Crystal; Symmetry; System; Theory; Typical nearest-neighbour Ga–Ga separation [Å]; Typical distance d(Ga–Mo) to the closest Mo atom [Å]; Typical nearest-neighbour Mo–Mo separation [Å]
cubic molybdenum; #229; random substitution of molybdenum by gallium, 3.0 defects per 100 lattice sites; DFT-PBEsol; 5.30; 2.72; 2.68